| formula | symmetry | system | theory | remark | frequency below which phonons contribute 50% of κ_L [THz] | MFP below which phonons contribute 50% of the lattice thermal conductivity [nm] |
|---|---|---|---|---|---|---|
| 4H-SiC | - | Na at the Si position (NaSi), 4H, Si(k) site, q = -3, defect concentration 1×10²⁰ cm⁻³, T = 300 K, RTA, free-carrier scattering neglected | PBEsol (partly with r²SCAN force constants) + T-matrix and Boltzmann transport | the same calculation in r2SCAN missed its lab check on dopants that give free carriers; the defect's scattering is probably a little low; from a small supercell, whose images affect the defect strongly | 3.1 | 1200 |
| α-Al2O3 | R-3c | Co on Al's site, charge -1, 3 unpaired electrons, no free-carrier scattering, 1e20 defects/cm³, 300 K, relaxation-time approximation | PBEsol (partly with r²SCAN force constants) + T-matrix and Boltzmann transport | the same calculation in r2SCAN missed its lab check on dopants that give free carriers; the defect's scattering is probably a little low; leaves out scattering by the defect's spin or reorientation | 4.2 | 48 |
| zinc-blende InP | - | Fe at the In position (FeIn), defect conc. 1E20/cm³, zero charge, 5 unpaired e⁻, temp. 300 K, relaxation-time approx. | r²SCAN + T-matrix and Boltzmann transport | this method missed its lab check; leaves out scattering by the defect's spin or reorientation | 1.3 | 540 |
| BN | F-43m | Si on N's site, charge -1, no free-carrier scattering, 1e20 defects/cm³, 300 K, relaxation-time approximation | PBEsol (partly with r²SCAN force constants) + T-matrix and Boltzmann transport | the same calculation in r2SCAN missed its lab check on dopants that give free carriers; the defect's scattering is probably a little low | 7.2 | 460 |